r2SCAN+DMFT at 600 K with no U on the anions predicts that orthorhombic Ca2LaTi3N6 [Pmmn] (double counting: following, bands: r2scan, kelvin: 600, wavelength: 5000) has a band gap in the paramagnetic state (DMFT optics) of 0.0 eV, a DMFT reflectance at 5000 nm of 82 %, a DMFT absorption coefficient at 5000 nm of 19.2 per μm, a DMFT optical conductivity integrated up to 0.5 eV, normalized to the band-structure value of 101 %, a share of incident solar energy absorbed by a flat surface in DMFT of 74 % and a visible light transmittance of a 10 nm metal film (DMFT) of 71 %.